compound, symmetry, case, functional, remark, result
ordered Ge0.125Si0.875, R3, -, GFN1-xTB (tight binding), -, "near-Fermi-level density of states (DOS, window half-width ≈ 0.4 eV) 0.207 states/eV per atom"
Lu3Pt2NiBi3, Imm2, -, PET-OMat-S+D3(BJ) (machine-learned potential), -, bulk modulus B 102 GPa
AuIn2, P4/nmm, "neutral O interstitial, 24-atom cell, In-rich", DFT-LDA, doubtful: it includes the strain energy of another functional's geometry, E_f -2.4 eV
MoSTe, R3m, -, PET-MAD-S 1.6+D3(BJ) (machine-learned potential), -, volume per atom 21 Å³ per atom